r2SCAN meta-GGA gives an Au1 Ba4 Sr1(010) slab in P2_1/m (12.5 Å film) an average nearest-neighbor distance ⟨dNN⟩ of 3.423 angstrom, a slab thickness d between the centres of the outermost atoms of 12.09 angstrom and a minimum interatomic distance of 3.119 angstrom.
HSE06 hybrid DFT predicts that a P-on-C substitution (PC) (site 2 of 3) in C3 Ge7 Sn2 in Cm (1 in 9) has a DOS near EF (about ±0.4 eV) of 0.070 states/eV per atom.
r²SCAN+rVV10 predicts that a neutral Al vacancy in Ta4Mn5Al in P4/mmm (40-atom cell) (remark: doubtful) has a total magnetization of the cell of 18.32 μ_B.
GGA-PBEsol gives Sc1 Zn2 in P-62m a DOS near EF (about ±0.4 eV) of 0.540 states/eV per atom.
HSE06 hybrid DFT gives a neutral Bi antisite on the Ga site (BiGa) (12-fold site) in Bi1 Ga5 Sr5 in P-6m2 (33-atom cell) a DOS near EF (about ±0.4 eV) of 0.306 states/eV per atom.
GGA-PBEsol predicts that a Se-on-N substitution (SeN) in Au1 Mg3 N1 in Pm-3m (1 in 8) has a DOS near EF (about ±0.4 eV) of 0.317 states/eV per atom.
r²SCAN+rVV10 predicts that a Bi-on-Te substitution (BiTe) (site 3 of 4) in Mo3 Te8 Ti1 in Pmm2 (1 in 16) has a ΔE_sub of 1.30 eV.
GGA-PBEsol gives an Al-on-Cu substitution (AlCu) in Bi2 Cu1 O4 in I4/mmm (1 in 5) a ΔE_sub of -4.02 eV.
rev-vdW-DF2 predicts that NiTeO in P4/nmm has a DOS near EF (about ±0.4 eV) of 0.774 states/eV per atom.
rigid-ion Morse (force field) gives Al2 O5 Zr1 in Cmcm a volume per atom of 11.2 A^3/atom.
BEEF-vdW predicts that the (101) surface of Hf4CuGa in P4/mcc (8.1 Å film) (remark: doubtful: it includes the strain energy of another functional's geometry) has a surface energy per unit area of 1.84 J/m2.
GGA-PBEsol gives Nb5WMo4 in P4/mmm a modulus of rigidity (Hill average) of 86.90 GPa, a Hill-averaged Young's modulus of 232.2 GPa, a C11 of 402.1 GPa, a C12 of 156.6 GPa, a C13 of 148.2 GPa and a C33 of 409.6 GPa.
OFR2 gives Se4 Te1 V1 in P-1 (remark: doubtful: it includes the strain energy of another functional's geometry) a ΔEf of -0.34 eV atom⁻¹.
PET-MAD-S 1.6 (machine-learned potential) predicts that In substituting for Mo in NbMoSi2C4 in P3m1 (1 in 4) has a ΔE_sub of 1.12 eV.
OFR2 gives a neutral O vacancy (VO) (4-fold site) in Bi1 O6 Ru3 in R3 (30-atom cell, from the pure elements) (remark: doubtful: it includes the strain energy of another functional's geometry) an E_f of 2.49 eV.
r2SCAN meta-GGA predicts that a Cd-on-Au substitution (CdAu) in Au1 Be12 in I4/mmm (1 in 4) has a DOS near EF (about ±0.4 eV) of 0.240 states/eV per atom.